Computed values

Crystal & Space group & System & Functional & Remark & Result \\
\hline
bare (100) face of TiN & - & Hf atom (in C6H18HfN3; bonded to 3 N, and to N of the surface) of the adsorbed product of the step Hf(NMe2)4 → Hf(NMe2)3* + NMe2*, adsorption density 0.86 nm⁻² & r2SCAN ΔSCF on r2SCAN+rVV10 geometries & not checked against measurements; the program warned about the relaxation's electronic state; the product may have lower forms; less sure for a transition metal in a compound & core-level Hf 4f7/2 binding-energy shift (relative to Hf bonded to 4 N in gaseous Hf(NMe2)4, after adding the adsorbate-free surface's work function) -1.96 eV; initial-state part of the Hf 4f7/2 shift (relative to Hf bonded to 4 N in gaseous Hf(NMe2)4, after adding the adsorbate-free surface's work function) 0.77 eV; final-state (screening) part of the Hf 4f7/2 shift (relative to Hf bonded to 4 N in gaseous Hf(NMe2)4, after adding the adsorbate-free surface's work function) -2.73 eV \\
bare Ru(0001) & - & reaction Hf(MeCp)2Me(OMe) → Hf(MeCp)2(OMe)* + Me* (Hf(MeCp)2Me(OMe) = methoxo(methyl)bis(methylcyclopentadienyl)hafnium) at a full inhibitor layer of 3-hexyne (bound by hexyne → C6H9* + ½ H2; 3.2 per nm²), less one molecule per cell,, 1.57 nm² cell & optB88-vdW//r2SCAN+rVV10 & not checked against measurements; an unconfirmed saddle & transition-state energy (relative to the separated reactants) 0.97 eV; activation barrier (from the adsorbed state) 1.78 eV; shift of the transition-state energy by the inhibitor (inhibited less uninhibited surface, each at its best site) 2.28 eV \\
In$_2$Pt$_8$As & P4/mmm & after r2SCAN structural relaxation & HSE06 + Boltzmann transport with a constant mean free path & the same calculation in r2SCAN missed its lab check & apparent carrier density from the size of the mean Hall coefficient at 295 K 0.812 ×10²² cm⁻³; Hall mobility at 295 K per nm of mean free path 3.42 cm²/(V s) \\
p(2×2) asymmetric-dimer structure of clean Si$_{0.5}$Ge$_{0.5}$(100) & - & reaction SiH2Cl2 → SiH2Cl* + Cl*, slab cell with a surface area of 1.22 nm² & optB88-vdW//r2SCAN+rVV10 & r2SCAN+rVV10 missed its lab check on barriers; a lower path may exist; a lower, reacted state exists; one random arrangement of the alloy & activation barrier (from the adsorbed state) 0.25 eV \\
NiCl2 adsorbed on Ni/Si-terminated NiSi(111) & - & - & rev-vdW-DF2 & this method missed its lab check & adsorption energy (negative if bound) -4.15 eV; formation energy (against Ni(s), HCl(g) and H2(g)) -2.72 eV \\
Ir(211) surface with adsorbed single Ir atoms & - & lateral cell area: 1.09 nm² & rev-vdW-DF2 & lies above a mixture of thinner and denser layers in rev-vdW-DF2 & work function (3.7 per nm²) 5.44 eV; mean Bader charge per adsorbate (3.7 per nm²) -0.08 e; work function (9.1 per nm²) 5.44 eV; mean Bader charge per adsorbate (9.1 per nm²) -0.05 e; work function (12.8 per nm²) 5.46 eV; mean Bader charge per adsorbate (12.8 per nm²) -0.04 e \\
adsorbed layer of I atoms on Al-terminated NiAl(100) & - & lateral cell area: 1.0 nm² & rev-vdW-DF2 & not checked against measurements & mean formation energy per adsorbate (7.0 per nm², against I2(g)) -2.03 eV; mean formation energy per adsorbate (8.0 per nm², against I2(g)) -1.77 eV; mean formation energy per adsorbate (9.0 per nm², against I2(g)) -1.53 eV \\
the gas-phase dissociative ionization e⁻ + EtCHO → CH2CH2CHO⁺ (much stretched) + H + 2 e⁻ & - & parent molecule: propanal & B2GP-PLYP-D3(BJ)//ωB97X-D3(BJ) & this method's mean absolute error is over its lab check's limit; DFT may falsely share the charge between the ion's pieces & thermochemical threshold energy at 0 K 12.30 eV \\
reaction Nb(CH3)3Cl2(g) + 6 SiH2I2(g) → NbSi2(s) + 3 SiI4(g) + SiCl2(g) + 9/2 H2(g) + 3 CH4(g) & - & - & ωB97M(2) with measured sublimation enthalpies and rev-vdW-DF2's formation energy of the solid & the same calculation in ωB97M-V missed its lab check & reaction enthalpy at 298 K -3.76 eV \\
monoclinic P21/c phase of Hf$_{0.5}$Zr$_{0.5}$O$_2$ with 6.25 cat.% Sn and an uncompensated O-vacancy site fraction of 3.12% & - & 0 GPa, Hf$_{15}$Zr$_{15}$Sn$_2$O$_{62}$ quasirandom supercell, single configuration & r2SCAN+rVV10 & - & monoclinic angle 98.5 degrees; volume per cation site 34.52 Å³ \\
hydroxylated alpha-phase Al$_2$O$_3$ (0001) with 15.3 × 10¹⁴ bridging OH groups per cm² & - & C atom (in CH3O3S; bonded to 3 H and S) of the adsorbed product of the step OH* + MeSO3H → O3SMe* + H2O, adsorption density 0.73 nm⁻² & r2SCAN ΔSCF on r2SCAN+rVV10 geometries & its lab check passed, but had no case like this; the product may have lower forms & core-level C 1s binding energy (from the vacuum level of the adsorbate-free surface, calibrated to one measured line) 289.81 eV \\
the gas-phase reaction Ti(OEt)4 + HF → TiF(OEt)3 + EtOH & - & - & ωB97M(2)//PBE0-D3(BJ) & not checked against measurements & reaction enthalpy at 298 K -44.8 kJ/mol \\
gas-phase dissociative ionization e⁻ + SiH(OEt) → Si(OEt)⁺ + H + 2 e⁻ & - & - & CCSD(T)//ωB97X-D3(BJ) & not checked against measurements & thermochemical threshold energy at 0 K 9.27 eV \\
wurtzite GaN & P63mc & O on N's site next to Zn on Ga's site, charge 0, atom: Zn with 3 N at 1.98 Å and 1 O at 2.19 Å, part of the defect & PBEsol ΔSCF on r2SCAN geometries & such values missed their lab check, which had only other elements & core-level Zn 2p binding-energy shift (relative to Zn on Ga's site at charge -1) 0.85 eV \\
amorphous InGaZnO$_4$ & - & In atom (bonded to 5 O; to 6 O without the defect; 1.96 Å from the defect) at an O vacancy (charge 0; the missing O was bonded to 3 In and 1 Ga; nearest metals Ga at 1.8 Å, In at 2.0 Å, In at 2.3 Å, In at 2.6 Å and Ga at 3.6 Å) & r2SCAN & not checked against measurements; a learned potential made the glass; it may ionize in a larger cell; with the core hole its sign may differ & initial-state In 1s binding-energy shift (relative to its element's mean in the defect-free film) -0.06 eV; initial-state In 1s binding-energy shift (relative to the same atom without the defect) 0.37 eV \\
SiO$_2$ (amorphous, 4.1 surface OH per nm²) & - & F atom (bonded to Si; accepting an H bond from O) of intact adsorbed SiF2, adsorption density 0.69 nm⁻² & r2SCAN ΔSCF on r2SCAN+rVV10 geometries & not checked against measurements; one small patch, and a learned potential made the glass; the surface is metastable, as it has a lower form; at best metastable, as a reacted form is lower & core-level F 1s binding-energy shift (relative to F bonded to Si in gaseous SiF2) -1.80 eV; initial-state part of the F 1s shift (relative to F bonded to Si in gaseous SiF2) -0.69 eV; final-state (screening) part of the F 1s shift (relative to F bonded to Si in gaseous SiF2) -1.11 eV \\
CH$_3$CH on Ni(111) & - & - & optB88-vdW//rev-vdW-DF2 & the same calculation in rev-vdW-DF2 missed its lab check & formation energy (against CH4(g) and H2(g)) 1.39 eV \\
m-HfO$_2$ & - & ($\mathrm{N_{i}}$–$\mathrm{H_{i}}$) defect complex, charge +1, spin 1/2, about C1 symmetry, nucleus: O with 1 N at 1.35 Å and 3 Hf at 2.17 to 2.33 Å, 1.35 Å from the atom with the most spin & DD-PBE0 on HSE06 geometries & this charge is never the stable one & isotropic ¹⁷O hyperfine coupling a -19.1 MHz; axial ¹⁷O hyperfine coupling b (A∥ = a + 2b) -33.0 MHz; quadrupole coupling eQVzz/h of ¹⁷O -11.0 MHz; net spin on the atom (in its Voronoi cell) 0.172 electrons \\
V_O with 2 added H near the a-Al$_2$O$_3$/a-InGaZnO$_4$ interface & - & 6.4 Å into the a-InGaZnO$_4$ from interface 1 & HSE06 & one site in one model; shallow levels aren't counted; the passivant doesn't stay bonded at the defect; includes a wider rearrangement of the stack; its depth differs with its charge & stable charge with the Fermi level at the VBM of amorphous InGaZnO4 4 e; stable charge with the Fermi level at the CBM of amorphous InGaZnO4 2 e \\
a free-standing (111) film of 5 cation layers cut from polar orthorhombic (Pca21) Hf0.5Zr0.5O2 & - & polar axis c, Hf and Zr in alternate planes, with 2 × (F⁻ added on the positive face and O replaced by F on the negative face) per 45 Å² cell & LDA on r2SCAN+rVV10 geometries & not checked against measurements; it may have no barrier to the lower form; only metastable & vacuum level at the polarization's positive face minus that at its negative face 0.11 eV \\
In-Zn-O in the amorphous phase (In:Zn at. ratio 1:1) & - & O atom (bonded to 3 In and 1 Zn at 2.06 to 2.36 Å), defect-free quenched configuration #2 & LAK on r2SCAN geometries & such values missed their lab check; a learned potential made the glass & quadrupole coupling C_Q of ¹⁷O 1.71 MHz \\
amorphous indium-gallium-magnesium oxide with a cation ratio of In:Ga:Mg = 1:1:1 & - & - & DD-PBE0 & a learned potential made the glass; not checked against measurements; larger cells give narrower gaps & computed gap with tail states 4.11 eV \\
hafnon (HfSiO$_4$) & - & $\mathrm{Va_{Hf}}$, N↑ − N↓ equivalent to 1 μB at q = -1 and 0 μB at q = -2 & DD-r2SCAN + one-dimensional multiphonon theory with HSE06 coupling & one charge is never the lowest (negative U); the carrier changes its orbital on the way; from an extrapolated curve; near or past the s-wave limit, so it only shows fast capture; such values missed their lab check badly, and real capture can be far faster & direct multiphonon capture cross-section at 300 K (hole capture at charge -2) 4.7e-14 cm² \\
Cl substituting for Cu at the coincidence interface of Al-terminated θ-CuAl2(001) with O-terminated α-quartz SiO2(0001) & - & one impurity atom per 1.08 nm², near-coincidence match of 3:5 surface cells, in-plane rotation 15°, misfit accommodated by straining SiO$_2$ 3.5% and -0.4% & r2SCAN & this method missed its lab check; an idealized interface, with no sites tried inside the SiO2; the partner has distorted; a lower structure may exist; the conductor would break within itself first; the fracture surfaces are metastable; the bare oxygen-rich face may have a lower form & Rice-Wang change in the work of separation per solute atom (negative if embrittling) (solute on the CuAl2 fracture surface) 0.13 eV; change in the work of separation per area (solute on the CuAl2 fracture surface) 0.02 J/m² \\
Sb-substituted 4H-SiC (P63mc, 2.08% of C atoms replaced, dopant density 1.0×10²¹ cm⁻³) & - & neutral dopants periodically arranged on hexagonal sites (4 Si neighbors, symmetry 3m), undoped lattice constants from r2SCAN, SOC omitted & r2SCAN & not checked against measurements; another form is close in energy, and other methods may prefer it & Fermi level above the conduction band edge (undoped host with as many electrons in jellium) 0.332 eV \\
interstitial H atom in the vicinity of the a-Al$_2$O$_3$/a-InGa$_3$Zn$_2$O$_8$ interface & - & d = 1.3 Å from interface 2 into a-InGa$_3$Zn$_2$O$_8$, bonding: 1 O (q = +1), 1 Ga + 1 In (q = -1), E$_F$ = VBM of a-InGa$_3$Zn$_2$O$_8$, reference: molecular H$_2$ & HSE06 & one site in one model; not converged with the cell's size; its depth differs with its charge; not checked against measurements & formation energy (charge -1) 4.44 eV \\
Cu & Fm-3m & cleavage through a sheet of Ge on Cu sites in the (111) plane, 4.52 Ge per nm² or 1 per 4 primitive cells of the plane, neutral cell, cut between atomic planes 2.06 Å apart & r2SCAN & - & rigid separation energy (rigidly separated, far apart) 2.541 J/m² \\
[CeF₅(OH)]3- in aqueous media & - & octahedral structure, 2S + 1 = 2 & B3LYP-D4/C-PCM with no outer waters & - & shortest bond length from Ce to F 2.333 Å; longest bond length from Ce to F 2.342 Å; bond length from Ce to hydroxide 2.411 Å \\
SiO$_2$ on pseudomorphic Si$_{0.75}$Ge$_{0.25}$(001) with the in-plane lattice constant of Si & - & Si dangling bond (backed by two Si and one Ge, a model of the Pb1 centre) near the interface, 1.0 Å into the Si0.75Ge0.25 from interface 1, total charge 0, reaction: Si• + HF → Si-F + H & LC-ωPBE + transition-state theory with a kT/h prefactor & one path at one site in one model; a route with other bond changes is lower; an end point may not be fully relaxed; more than one step, with one saddle converged; the path dips below its start; not checked against measurements & log10 of the zero-point-corrected forward rate per second (at 125 °C) -12.0; log10 of the zero-point-corrected forward rate per second (at 400 °C) -1.6 \\
F-43m GaAs with [Sn_Ga] = 1.4×10²¹ cm⁻³ (6.25% of Ga sites) & - & regularly spaced neutral dopants, constrained to the pristine r2SCAN cell, no SO coupling & HSE06 on r2SCAN geometries & not checked against measurements & energy of the conduction valley at L relative to the band edge (undoped host) 0.414 eV; change on doping in the energy of the conduction valley at L relative to the band edge 0.011 eV \\
the reaction CH3CHCCCH2* → CH3CCCCH2* + H* on Ru/Si-terminated CsCl-type RuSi(110) & - & - & rev-vdW-DF2 & this method missed its lab check & activation barrier from the adsorbed reactant 1.13 eV; energy of the transition state relative to the gas-phase reactant -1.34 eV \\
bilayer of α-In2Se3-type Ga2S3 (fourfold side down) in AbBcA CaAbC stacking & - & sites labeled bottom to top, uppercase for anions and lowercase for cations & rev-vdW-DF2 & not checked against measurements; sensitive to the choice of valence shells & energy relative to AbBcA BcCaB stacking 5.35 meV per unit cell; interlayer spacing between the facing atomic planes 3.133 Å \\